P on the Al site at the coincidence interface between Al₃Sc(111) and Ta-terminated TaN(0001) in the WC structure, 0.87 nm² of interface per solute atom, surface cell ratio 1:4, relative rotation 0°, residual TaN strain -1.6% / -1.6%
functional: DFT (r2SCAN)
remark: this method missed its lab check; an idealized interface, with no sites tried inside the TaN; the host has moments that may be an artifact; the conductor would break within itself first
change in Griffith work of interfacial separation per solute atom (Rice-Wang, negative if embrittling), solute on the TaN fracture surface: -1.38 eV
solute-induced change in the work of separation per unit area, with the solute left on the TaN fracture surface: -0.25 J/m²

single adatom of Mo on Cu(111) with one quarter of its top-layer sites taken by Zn
functional: DFT (PBEsol)
remark: the same calculation in r2SCAN+rVV10 missed its lab check on metal adatoms; the added element's arrangement is assumed
adsorption energy relative to the free atom (negative = bound): -2.941 eV

cyclopentadienyl adlayer on Al-terminated Al₃Ti(110), cell cross-section 1.4 nm^2
functional: rev-vdW-DF2
remark: not checked against measurements
mean formation energy per adsorbate at 0.7 per nm², against CH₄(g) and H₂(g): 5.18 eV
mean formation energy per adsorbate at 1.4 per nm², against CH₄(g) and H₂(g): 5.17 eV
mean formation energy per adsorbate at 2.1 per nm², against CH₄(g) and H₂(g): 5.21 eV
mean formation energy per adsorbate at 2.9 per nm², against CH₄(g) and H₂(g): 5.29 eV
mean formation energy per adsorbate at 3.6 per nm², against CH₄(g) and H₂(g): 5.39 eV
mean formation energy per adsorbate at 4.3 per nm², against CH₄(g) and H₂(g): 5.47 eV

MgPd₅P in P4/mmm, (110) single crystal, transport along [11̄0], fully diffuse surface scattering (p = 0)
functional: r2SCAN + a Boltzmann size-effect model
remark: not checked against measurements; its bulk resistivity comes from a calculation that missed its lab check
electrical resistivity as a 5 nm thin film at 295 K: 39.4 μΩ cm
electrical resistivity as a 10 nm thin film at 295 K: 26.8 μΩ cm
electrical resistivity as a 20 nm thin film at 295 K: 19.7 μΩ cm

lone molybdenum adatom at a close-packed step on Mo(110) whose edge has titanium in every second site
functional: RPBE
remark: the same calculation in r2SCAN+rVV10 missed its lab check on metal adatoms; the adatom is metastable, as it's lower once it enters or rearranges the surface; the added element's arrangement is assumed
adsorption energy at the step foot, relative to the free atom (negative = bound): -5.304 eV

a-InGaZnO₄ at a low density of 4.75 g/cm³, O atom (bonded to 1 In and 2 Zn; 3.38 Å from the defect) at interstitial H (charge -1; as a hydroxyl; nearest metals Zn at 2.4 Å, In at 2.7 Å, Ga at 3.0 Å, Zn at 3.4 Å and Zn at 4.0 Å)
functional: DFT (r2SCAN)
remark: such values missed their lab check; a learned potential made the glass; metals trap two of the electrons, and in HSE06 such forms are almost never as stable as charge +1; includes a lasting rearrangement of the glass
C_Q(¹⁷O): 5.01 MHz
quadrupolar asymmetry parameter η_Q: 0.32

reaction Co(iPr-amd)2* → Co(CH3CH(CH3)NC(CH2)NCH(CH3)CH3)(iPr-amd)* + H* on Si-terminated CoSi2(111), iPr-amd: N,N'-diisopropylacetamidinate
functional: r2SCAN+rVV10//rev-vdW-DF2
remark: this method puts whole depositions too far uphill; may be bound too weakly, as this method favours another spin
ΔE_r (each adsorbed species calculated separately): -0.98 eV

SiBr₃ + SiBrCl₃ abstraction channel of the gas-phase SiBr₄ + SiCl₃ reaction
functional: transition-state theory with Eckart tunneling on PBE0-D3(BJ)//ωB97X-D3(BJ)
log10 of the bimolecular rate constant in cm³/(molecule·s) at 100 °C (high-pressure limit): -16.7
log10 of the bimolecular rate constant in cm³/(molecule·s) at 200 °C (high-pressure limit): -16.2
log10 of the bimolecular rate constant in cm³/(molecule·s) at 300 °C (high-pressure limit): -15.9
log10 of the bimolecular rate constant in cm³/(molecule·s) at 400 °C (high-pressure limit): -15.7

AlN(10-10), with one NH2 on each top Al and one H on each top N, after replacing 4.3 NH2 per nm² by F, removal of one surface atom as AlF3(g), 0.93 nm^2 surface supercell
functional: rev-vdW-DF2//r2SCAN+rVV10
remark: not checked against measurements; an upper bound
E_rem, lowest value among the sites found, any ligands sourced from the surface: 7.18 eV

single Zn atom on freestanding graphene with an alternating N/O-substituted divacancy of 4 rim atoms
functional: r2SCAN+rVV10
remark: this method missed its lab check
E_b at the lowest-energy site, relative to the free atom (positive = bound): 1.23 eV
energy at the penetration transition state, referenced to the free atom: -0.71 eV
energy at the most stable site relative to bulk Zn: 0.46 eV
E_f of the penetration transition state (μ_Zn = bulk Zn): 0.97 eV
energy relative to an adatom on the pristine sheet at its deepest site: -1.08 eV
energy of the penetration transition state referenced to the adatom on the pristine sheet: -0.57 eV

α-Al2O3 in R-3c, Zn on Al's site
functional: hybrid DFT (HSE06)
remark: a lower state may be missing; the host's gap may be too narrow; not checked against measurements
ε(+/0) − E_v: 0.60 eV
E_c − ε(+/0): 7.51 eV
ε(0/-) − E_v: 1.02 eV
E_c − ε(0/-): 7.09 eV

reaction Rh(acac)3(g) + 18 HCOOH(g) → Rh(s) + 33 CO(g) + 39/2 H2(g) + 9 H2O(g), acac: acetylacetonate
functional: RPBE//rev-vdW-DF2
remark: this method missed its lab check, putting depositions too far uphill
ΔE_elec of reaction: 31.61 eV
reaction Gibbs energy at 200 °C with all gaseous species at partial pressures of 1 bar: -3.29 eV
reaction Gibbs energy at 300 °C with all gaseous species at partial pressures of 1 bar: -9.31 eV
reaction Gibbs energy at 400 °C with all gaseous species at partial pressures of 1 bar: -15.34 eV